| compound | theory | remark | common logarithm of the limiting high-pressure second-order rate constant in cm³/(molecule·s) at 100 °C via the singlet pathway | common logarithm of the limiting high-pressure second-order rate constant in cm³/(molecule·s) at 200 °C via the singlet pathway | common logarithm of the limiting high-pressure second-order rate constant in cm³/(molecule·s) at 300 °C via the singlet pathway | common logarithm of the limiting high-pressure second-order rate constant in cm³/(molecule·s) at 400 °C via the singlet pathway |
|---|---|---|---|---|---|---|
| gas-phase oxygen atom transfer reaction MoI4 + N2O → MoOI4 + N2 | transition-state theory with Eckart tunneling on ωB97M-V//ωB97X-D3(BJ) | this method missed its lab check on rates; spin-contaminated; needs a change of spin, so may be far slower; a path in another spin may be far faster | -33.9 | -29.8 | -26.9 | -24.7 |